Formula	Symmetry	Case	Theory	Result
barium rhodium arsenide BaRh₄As₁₂	Im3̄	-	r²SCAN	barium electric field gradient (Vzz) 0.00 ×10²¹ V/m²; rhodium electric field gradient (Vzz) -1.66 ×10²¹ V/m²; η of the EFG at Rh 0.00; arsenic electric field gradient (Vzz) -11.7 ×10²¹ V/m²; η of the EFG at As 0.47; size of the As NMR quadrupolar coupling CQ 87.6 MHz
La₆Sb₄O₁₂Te₃	Fd3̄m	-	r²SCAN + SOC	valence-band spin splitting 0.00 meV; k-linear spin-splitting coefficient of the valence band 0.00 eV Å; conduction-electron spin splitting 0.00 meV; spin-splitting parameter α of the conduction band 0.00 eV Å
Ag7Al3	C2/m	-	r²SCAN	ΔEf 0.0 eV/atom
Ba₂Pd₄As₃P	P4̄m2	-	r²SCAN	spectral width of the hyperbolic regime 0.00 eV; average imaginary part of the interband relative permittivity (800–2500 nm) 27
La4Al13	C2/m	-	r²SCAN	second-order elastic constant C44 62.9 GPa; second-order elastic constant C55 17.2 GPa; second-order elastic constant C66 44.4 GPa; second-order elastic constant C15 -7.7 GPa; second-order elastic constant C25 0.5 GPa; second-order elastic constant C35 7.9 GPa
Ho(CH₃ON)₂(HCO₂)₃	C2	-	r²SCAN	second-order elastic constant C44 13.6 GPa; second-order elastic constant C55 11.9 GPa; second-order elastic constant C66 24.2 GPa; second-order elastic constant C15 0.9 GPa; second-order elastic constant C25 -0.7 GPa; second-order elastic constant C35 -2.3 GPa
calcium copper arsenide CaCuAs	P6̄m2	-	r²SCAN	second-order elastic constant C11 168 GPa; second-order elastic constant C12 57.4 GPa; second-order elastic constant C13 24.2 GPa; second-order elastic constant C33 113 GPa; second-order elastic constant C44 30.0 GPa
CuMnTe2	P-4m2	-	r²SCAN+rVV10	DOS at the Fermi level (SOC included) 0.39 per eV per atom
potassium gold zirconium sulfide KAuZrS₃	P2₁/m	-	r²SCAN	electron effective mass 1.00 m_0
Mg-Zr-Ir compound Mg₅ZrIr₆	Cmmm	-	r²SCAN	Bader volume averaged over Mg sites 4.8 Å^3; Bader volume averaged over Zr sites 11.5 Å^3; Bader volume averaged over Ir sites 24.5 Å^3
Ba2Sr2Sb2S	I4/mmm	-	r²SCAN+rVV10	rigidity modulus 21.4 GPa; tensile modulus 53.6 GPa; transverse contraction ratio 0.25; calculated density 4.45 g cm⁻³; bulk modulus B 35.7 GPa; A^U 1.2
lanthanum tin arsenide La₁₀Sn₃As₃	P6̄2m	Mössbauer hyperfine parameters of 119Sn	r²SCAN	isomer shift (IS) at the Sn site relative to CaSnO₃ or SnO₂ 1.89 mm/s; ΔEQ(Sn) -0.51 mm/s; tin electric field gradient (Vzz) 6.21 ×10²¹ V/m²; η of the EFG at Sn 0.06
CsCrO₃Cl	Pnma	-	r²SCAN	pressure derivative of the band gap -29.9 meV/GPa; computed band gap volume deformation potential 0.42 eV; computed direct band gap deformation potential ∂Eg,dir/∂ln V 0.49 eV; bulk modulus B 14.1 GPa
RbKH2	R-3m	-	r²SCAN shifted to the HSE06 gap	direct absorption onset at α = 1 μm⁻¹ 4.14 eV; computed E_onset − Eg 0.00 eV; direct absorption onset at α = 10 μm⁻¹ 4.29 eV; direct absorption coefficient at 589 nm 0.00 per μm; ideal solar cell efficiency η (thickness L = 0.5 μm, direct absorption) 0.0 %
Mn-Fe-Ir-Al compound MnFeIrAl	F4̄3m	-	r²SCAN	wavelength of the dip in R(λ) 510 nm; R at the reflectance dip 49 %
barium calcium arsenide BaCaAs₂	P6̄2m	-	r²SCAN+rVV10	Bader volume averaged over Ba sites 28.7 Å^3; Bader volume averaged over Ca sites 16.1 Å^3; Bader volume averaged over As sites 39.6 Å^3